rev-vdW-DF2 run on α-cristobalite SiO2(101) with 4.9 single silanols per nm², band of the Si-O stretch of OH bonded to Si (mixed with the motion of the slab's own bonds; bend of OH bonded to Si; the higher in wavenumber of 2 such; one mode per cell) at the reacting site before the step B-O-H* + Hf(NMe2)4 → B-O-Hf(NMe2)3* + HNMe2 (earlier: BCl3 binds at O-H and loses Cl as HCl, then H2O replaces the grafted group's Cl with OH, releasing HCl (twice)), 1.6 nm² cell (remark: not checked against measurements) finished: IR intensity per cell with the field normal to the surface = 0.3 km/mol